Computed values

Formula	Space group	System	Functional	Remark	Result	experimental value
AlCl adsorbed on Al/Rh-terminated RhAl(110)	-	-	RPBE//rev-vdW-DF2	the same calculation in rev-vdW-DF2 missed its lab check	adsorption energy E_ads (negative = bound) -2.67 eV; formation energy referenced to solid Al and gas-phase HCl and H2 -2.33 eV	-
non-crystalline InGaZnO4	-	O atom (bonded to 1 Ga and 3 Zn; 2.71 Å from the defect) at an O vacancy holding one H (charge +1; as H on metal; the missing O was bonded to 2 In and 2 Zn; nearest metals In at 2.0 Å, Zn at 2.2 Å, Zn at 2.2 Å, In at 2.6 Å and Zn at 3.2 Å)	HSE06 on r²SCAN geometries	such values missed their lab check; a learned potential made the glass	¹⁷O quadrupolar coupling constant C_Q 3.05 MHz	-
c-Si	-	In_Si-In_Si complex, charge -1, spin 1/2, about D3d symmetry, nucleus: Si with 4 Si at 2.34 to 2.36 Å, 7.55 Å from the atom with the most spin, mean of 6 alike	r²SCAN on HSE06 geometries	the isotropic part lacks core polarization	isotropic HFCC of ²⁹Si -5.53 MHz; A_dip(²⁹Si) (A∥ = A_iso + 2A_dip) -1.07 MHz	-
(0001) Ru surface	P6_3/mmc, no. 194	without surface reconstruction	r²SCAN+rVV10 on rescaled PBEsol geometries	not checked against measurements	WF 5.11 eV	Ru (hcp, P63/mmc): work function = 5.4 eV (single crystal, (0001) face)
α-cristobalite SiO2(101) terminated by 4.9 non-geminal single silanol groups per nm²	-	reaction O-SiMe3* + N2O → O-SiMe2(OMe)* + N2 (oxidant's insertion; following O-H* + SiMe3(NMe2) → O-SiMe3* + HNMe2; the grafted Si is bonded to one O of the surface), 1.63 nm² surface cell	RPBE//r²SCAN+rVV10	not checked against measurements	activation energy from the adsorbed state 2.71 eV; saddle-point energy relative to the separated reactants 2.87 eV; Eb,rev referenced to the adsorbed products 5.43 eV; overall reaction barrier, maximum energy rise from any state to a subsequent state, including product desorption 2.87 eV	-
interstitial O2 in amorphous InGaZnO_x (In:Ga:Zn = 3:1:1)	-	site next to a void, relaxing at q = 0 to triplet O2 with no O–metal bonds	HSE06 (relaxed in HSE06)	a learned potential made the glass; not checked against measurements, and a related check on crystals missed; one site in one model; includes a lasting rearrangement of the glass	effective correlation energy U 0.35 eV	-
gas-phase ion-pair formation e⁻ + SnH3(OSiMe3) → SnH2(OSiMe3)⁺ (rearranged) + H⁻ + e⁻	-	-	PBE0-D3(BJ)//ωB97X-D3(BJ)	not checked against measurements	thermochemical threshold Eth(0 K) 8.86 eV	-
sixth intermediate in the aqueous cleavage of the Si-N bond of Si(NH2)2(OH)-NHSiH3 (a cluster model of silicon nitride) by water (helped by H2PO4⁻)	-	3 further explicit waters, etchant at 1 mol/L, associative path; at this point: adduct	B3LYP-D4/C-PCM	-	Si–N_LG distance (LG: leaving group) 1.745 Å	-